[r2SCAN+rVV10] bare monoclinic HfO2(-111), reaction SiH3(NiPr2) → SiH3* + NiPr2* (dissociative adsorption), 1.31 nm² cell: Si-O distance at the transition state (a bond that the reaction forms) = 1.66 Å, N-Hf distance at the transition state (a bond that the reaction forms) = 2.21 Å, Si-N distance at the transition state (a bond that the reaction breaks) = 2.58 Å